Calculated properties

r²SCAN+D3(BJ) run on V2CS2 (space group P-3m1) finished: a-axis length = 3.045 Å, unit-cell parameter c = 8.328 Å
HSE06 run on Zn3WN4 (space group Pmn2_1, no. 31), cadmium on the zinc site (Cd_{Zn}) (site 2 of 2), substituted fraction x = 1/12 finished: a-axis length = 6.565 Å, lattice parameter b = 5.700 Å, unit-cell parameter c = 5.353 Å, average bond length at the dopant site (4 nearest neighbors) = 2.210 Å, change in average atomic volume = 1.843 %
HSE06 run on Sr2TiO3F2 (space group P4/nmm, no. 129), vanadium on the titanium site, 25% V doping finished: a-axis length = 3.773 Å, unit-cell parameter c = 15.67 Å, average bond length at the dopant site (5 nearest neighbors) = 1.886 Å, change in average atomic volume = -0.733 %
r2SCAN run on Sr2RhAuN (space group P4/mmm, no. 123) finished: a-axis length = 5.375 Å, unit-cell parameter c = 3.788 Å